Cr4Ti5Si3O20 (P1) / r2SCAN+U / mass density 4.13 g/cm³ / E_hull (compound itself excluded from the hull) 29 meV atom⁻¹
CaHgTe2 (P-421m) / r2SCAN+rVV10 / theoretical bandgap 0.2 eV